formula; case; theory; remark; result
the gas-phase reaction Ni(EtCp)2 → Ni(EtCp)(CH3) + cyclo[C(CH2)CHCHCHCH]; -; r2SCAN+rVV10//PBE0-D3(BJ); not checked against measurements; reaction enthalpy at 298 K 264.6 kJ/mol
gas-phase reaction In(OiPr)3 + H2O → In(OH)(OiPr)2 + iPrOH; -; CCSD(T)//PBE0-D3(BJ); not checked against measurements; reaction enthalpy at 298 K 10.1 kJ/mol
gas-phase reaction GeH3(OMe) → GeH2 + MeOH; -; ωB97M-V//PBE0-D3(BJ); not checked against measurements; "reaction enthalpy at 298 K 163.1 kJ/mol; Gibbs energy of reaction at 298 K and 1 bar 118 kJ/mol; Gibbs energy of reaction at 500 K and 1 bar 87 kJ/mol; Gibbs energy of reaction at 700 K and 1 bar 57 kJ/mol"
gas-phase reaction Hhfac → hfac + H; Hhfac: hexafluoroacetylacetone (enol), hfac: hexafluoroacetylacetonate; CCSD(T)//PBE0-D3(BJ); not checked against measurements; reaction enthalpy at 298 K 414.8 kJ/mol
gas-phase reaction Al(C2H5)2(hfac) → Al(C2H5)(hfac) + C2H5; hfac: hexafluoroacetylacetonate; r2SCAN+rVV10//PBE0-D3(BJ); not checked against measurements; reaction enthalpy at 298 K 211.5 kJ/mol
the gas-phase reaction Al(N(CH3)2)2Cl → Al(N(CH3)2)(CH3N)Cl + CH3; -; ωB97M(2)//PBE0-D3(BJ); not checked against measurements; reaction enthalpy at 298 K 372.0 kJ/mol
gas-phase SiH2Cl2 activation by Ir(acac)(CO)2 via oxidative addition to form IrH(SiHCl2)(acac)(CO)2; acac: acetylacetonate; PW6B95-D3(BJ)//ωB97X-D3(BJ); the same calculation in ωB97M-V missed its lab check on transition metals' reaction enthalpies; reaction enthalpy at 298 K -40.7 kJ/mol
vapor-phase SiH2 insertion into a bond of Pt(CH3)2(CO)2 producing Pt(SiH2CH3)(CH3)(CO)2; -; r2SCAN-D4//ωB97X-D3(BJ); the same calculation in ωB97M-V missed its lab check on transition metals' reaction enthalpies; reaction enthalpy at 298 K -325.9 kJ/mol
the gas-phase reaction Co(acac)2 → Co(acac) + acac; acac: acetylacetonate; optB88-vdW//PBE0-D3(BJ); not checked against measurements; reaction enthalpy at 298 K 391.3 kJ/mol
gas-phase formation of Ni(CH2CHCH2)Cl and SiH2ClCH2CHCH2 from Ni(CH2CHCH2)2 and SiH2Cl2 via ligand exchange; -; ωB97M-V//ωB97X-D3(BJ); not checked against measurements; "reaction enthalpy at 298 K 60.7 kJ/mol; Gibbs energy of reaction at 100 °C and 1 bar 43.6 kJ/mol; Gibbs energy of reaction at 200 °C and 1 bar 40.0 kJ/mol; Gibbs energy of reaction at 300 °C and 1 bar 36.6 kJ/mol; Gibbs energy of reaction at 400 °C and 1 bar 33.4 kJ/mol"
gas-phase formation of RuHF4 and SiH3SiH2F from RuF5 and Si2H6 via ligand exchange; -; PBE0-D3(BJ)//ωB97X-D3(BJ); not checked against measurements; reaction enthalpy at 298 K -196.3 kJ/mol
ligand-exchange reaction SiH3N(CH3)2(g) + Al(C2H5)3(g) → SiH2(CH2CH3)(N(CH3)2)(g) + AlH(C2H5)2(g); -; ωB97M-V//ωB97X-D3(BJ); not checked against measurements; "reaction enthalpy at 298 K -11.6 kJ/mol; Gibbs energy of reaction at 100 °C and 1 bar -13.0 kJ/mol; Gibbs energy of reaction at 200 °C and 1 bar -13.6 kJ/mol; Gibbs energy of reaction at 300 °C and 1 bar -14.3 kJ/mol; Gibbs energy of reaction at 400 °C and 1 bar -15.0 kJ/mol"
gas-phase reaction Al(CH3CH(CH2)CH3)2(Me-amd) → Al(CH3CH(CH2)CH3)(Me-amd) + CH3CH(CH2)CH3; Me-amd: N,N'-dimethylacetamidinate; PBE0-D3(BJ); not checked against measurements; "reaction enthalpy at 298 K 323.9 kJ/mol; reaction entropy at 298 K and 1 bar 206 J/(mol K)"
gas-phase ligand exchange Rh(acac)(cod) + SiH2Cl2 → Rh(cod)Cl + SiH2ClOC(CH3)(CHC(CH3)(O)); acac: acetylacetonate, cod: 1,5-cyclooctadiene; r2SCAN-D4//ωB97X-D3(BJ); not checked against measurements; reaction enthalpy at 298 K 70.6 kJ/mol
the gas-phase ligand exchange RuF5 + AlH(CH3)2 → RuHF4 + Al(CH3)2F; -; ωB97M-V//ωB97X-D3(BJ); not checked against measurements; "reaction enthalpy at 298 K -289.7 kJ/mol; Gibbs energy of reaction at 100 °C and 1 bar -291.7 kJ/mol; Gibbs energy of reaction at 200 °C and 1 bar -292.1 kJ/mol; Gibbs energy of reaction at 300 °C and 1 bar -292.4 kJ/mol; Gibbs energy of reaction at 400 °C and 1 bar -292.7 kJ/mol"
gas-phase reaction SiH2I2 → SiH2I + I; -; r2SCAN-D4//PBE0-D3(BJ); not checked against measurements; reaction enthalpy at 298 K 284.9 kJ/mol
gas-phase reaction SiH2(CH3)2 → SiH(CH3)2 + H; -; rev-vdW-DF2//PBE0-D3(BJ); not checked against measurements; reaction enthalpy at 298 K 381.5 kJ/mol
gas-phase reaction Sn(NEt2)4 + HF → SnF(NEt2)3 + HNEt2; -; ωB97M(2)//PBE0-D3(BJ); not checked against measurements; reaction enthalpy at 298 K -75.9 kJ/mol
the gas-phase reaction SiCl(CH3)3 → SiCl(CH2)(CH3)2 + H; -; r2SCAN-D4//PBE0-D3(BJ); not checked against measurements; reaction enthalpy at 298 K 407.0 kJ/mol
gas-phase reaction Si(iPr)F3 → SiHF3 + propene; -; PBE0-D3(BJ); not checked against measurements; "reaction enthalpy at 298 K 140.0 kJ/mol; reaction entropy at 298 K and 1 bar 163 J/(mol K)"
gas-phase reaction cyclo[CH(CH3)CH2CH2CH2CH2] → cyclo[C(CH3)CH2CH2CH2CH2] + H; -; r2SCAN-D4//PBE0-D3(BJ); not checked against measurements; reaction enthalpy at 298 K 365.4 kJ/mol
gas-phase reaction Rh(OAc)3 + NH3 → Rh(NH2)(OAc)2 + AcOH; -; CCSD(T)//PBE0-D3(BJ); not checked against measurements; reaction enthalpy at 298 K 98.2 kJ/mol
the gas-phase abstraction Ni(dmap)2 + H → Ni(CH3N(CH3)CHCH(CH3)O)(dmap) + H2; dmap: 1-dimethylamino-2-propoxide; PBE0-D3(BJ)//ωB97X-D3(BJ) (ωB97X-V for some structures); "the same calculation in ωB97M-V missed its lab check on transition metals' reaction enthalpies; spin-contaminated"; reaction enthalpy at 298 K -56.6 kJ/mol
the gas-phase reaction cyclo[C(CH3)(SiCl3)CHCHCHCH] → cyclo[C(CH2)CHCHCHCH] + SiHCl3; -; ωB97M(2)//PBE0-D3(BJ); not checked against measurements; reaction enthalpy at 298 K 138.4 kJ/mol
gas-phase reaction Si(NMe2)3(NEt2) → Si(NHEt)(NMe2)3 + C2H4; -; PBE0-D3(BJ); not checked against measurements; "reaction enthalpy at 298 K 87.4 kJ/mol; reaction entropy at 298 K and 1 bar 173 J/(mol K)"
gas-phase reaction Ta(OMe)5 + H2O → Ta(OH)(OMe)4 + MeOH; -; PBE0-D3(BJ); not checked against measurements; "reaction enthalpy at 298 K 5.1 kJ/mol; reaction entropy at 298 K and 1 bar 8 J/(mol K)"
vapor-phase ligand redistribution TiBr4 + Al(N(CH3)2)3 → Ti(N(CH3)2)Br3 + Al(N(CH3)2)2Br; -; PBE0-D3(BJ)//ωB97X-D3(BJ); not checked against measurements; reaction enthalpy at 298 K -55.8 kJ/mol
gas-phase reaction Ir(iPr-amd)(cod) + H2 → IrH(cod) + HiPr-amd; cod: 1,5-cyclooctadiene, iPr-amd: N,N'-diisopropylacetamidinato; PBE0-D3(BJ); not checked against measurements; "reaction enthalpy at 298 K 162.0 kJ/mol; reaction entropy at 298 K and 1 bar 100 J/(mol K)"
gas-phase formation of MoH(O)2Cl and SiH3SiH2Cl from MoO2Cl2 and Si2H6 via ligand exchange; -; ωB97M-V//ωB97X-D3(BJ); not checked against measurements; "reaction enthalpy at 298 K 34.6 kJ/mol; Gibbs energy of reaction at 100 °C and 1 bar 25.6 kJ/mol; Gibbs energy of reaction at 200 °C and 1 bar 23.4 kJ/mol; Gibbs energy of reaction at 300 °C and 1 bar 21.2 kJ/mol; Gibbs energy of reaction at 400 °C and 1 bar 19.0 kJ/mol"
the gas-phase reaction Be(NEtMe)2 → Be(NHMe)(NEtMe) + C2H4; -; ωB97M(2)//PBE0-D3(BJ); not checked against measurements; reaction enthalpy at 298 K 84.1 kJ/mol
gas-phase reaction Nb(NMe2)5 + SiH4 → NbH(NMe2)4 + SiH3(NMe2); -; r2SCAN-D4//PBE0-D3(BJ); not checked against measurements; reaction enthalpy at 298 K 27.2 kJ/mol
reaction of Al(CH3)2Cl with N2H4 to form Al(NH2NH)(CH3)2 and HCl in the gas phase; -; CCSD(T)//ωB97X-D3(BJ); -; reaction enthalpy at 298 K 68.5 kJ/mol